First-principles data

formula	symmetry	system	functional	remark	result
BaAuAl2Ge	I4mm	(100) slab, film thickness 6.6 Å	r²SCAN+SOC	-	computed energy band gap 0.00 eV
Ca4Pd2N	I4/mmm	-	PET-OMat-S (machine-learned potential)	without LO-TO splitting	highest optical phonon frequency at Γ 393 cm^-1
Cs2OsO2F4	C2/m	(010) surface, 9.5 Å film	vdW-DF-cx	-	computed direct band gap 0.699 eV
TaRh2	-	(001) film, thickness: approx. 12 Å	mBEEF	-	workfunction 4.08 eV
Zn2GeSiN4	I-4	substitutional tin on the germanium site, on 1 of 4 sublattice sites	r2SCAN meta-GGA	-	substitution energy E_sub 1.35 eV
Mg2ZnS2Se	Cmc2_1	substitutional bismuth on the zinc site, on 1 of 8 sublattice sites	r²SCAN+D4	doubtful: it includes the strain energy of another functional's geometry	substitution energy E_sub 3.13 eV
AuZn4Ga	P4/mmm	-	r2SCAN meta-GGA	-	DOS near EF (about ±0.4 eV) 0.226 states/eV per atom
MgZn2S2Se	P3m1	neutral magnesium vacancy defect (next to 4 S), 48-atom host supercell	r²SCAN+D3(BJ)	doubtful: the moment doesn't fit the electron count, so bands are partly filled on this k-mesh	M_tot per cell 1.556 μ_B; maximum site-projected spin moment 0.273 μ_B
SnGe7Se7Te	Pmm2	-	DFT-LDA	-	computed energy of the lowest unoccupied state relative to the highest occupied state 0.000 eV
ilmenite-type ZnSiO3	R-3	substitutional nickel on the zinc site, on 1 of 8 sublattice sites	r2SCAN meta-GGA	-	M_tot per cell 2 μ_B; maximum site-projected spin moment 1.684 μ_B
Ta2WMoN4	P2/m	-	r²SCAN+rVV10	-	DOS near EF (about ±0.4 eV) 0.379 states/eV per atom
RbBr2Cl	Cm	(010) slab, film thickness 5.1 Å	r2SCAN meta-GGA	-	E_vac − E_VBM 6.90 eV
Ti2PdSi2	P4/mbm	-	BEEF-vdW	-	DOS near EF (about ±0.4 eV) 0.622 states/eV per atom
Y2IrRh	P4/mmm	neutral iridium antisite on the rhodium site, pure-element reservoirs, 32-atom supercell	HSE06 hybrid DFT	doubtful: it includes the strain energy of another functional's geometry	defect formation energy 0.24 eV
PdBiAs	P2_13	(001) slab, film thickness 12.7 Å	HSE06 hybrid DFT	-	computed energy band gap 0.00 eV
MgCu2SiS2Se2	C2	N substituting for S, 1 in 8	r2SCAN meta-GGA	-	unit cell dimension a 11.76 Å; cell parameter along the b axis 5.452 Å; cell length c 5.472 Å; average nearest-neighbor distance at the 4-coordinate dopant site 1.909 Å; change in average atomic volume -2.960 %